Simulation summary

KBaAs (F-43m) | SOGGA (remark: doubtful) | direction-averaged hole mass mh (harmonic mean) 1.129 m₀
Cs₂I₅Sc (P4/mmm, No. 123), +0.75% uniaxial deformation along [001] | PBEsol (remark: doubtful) | direction-averaged hole mass mh (harmonic mean) 0.787 m₀
hexagonal LiO (P63/mmc), -4.5% biaxial strain in the (10-10) plane | PBEsol (remark: doubtful) | direction-averaged hole mass mh (harmonic mean) 1.719 m₀
C₁₄H₁₂F₄I₂N₂ (P2₁/c, No. 14) | r2SCAN+D4 | direction-averaged hole mass mh (harmonic mean) 3.471 m₀